Computed values

formula & space group & method & remark & result \\
\hline
Bi$_{5}$SbTe$_{6}$ & No. 156 & GFN1-xTB (tight binding) & without LO-TO splitting & highest Γ-point phonon frequency 195 cm-1 \\
Na3CuBr4 & P-43m & PW91 & - & average volume per atom 31.6 Å3/atom \\